SrCa2F6 in P-31m was studied in r2SCAN (remark: without LO-TO splitting), where its highest Γ-point phonon frequency equals 394 cm⁻¹. rhombohedral Ag₃Ni₃O₄ in R3̄m was studied in HSE06 (remark: doubtful: the cell isn't fully relaxed), where its mean atomic volume equals 16.3 Å3/atom.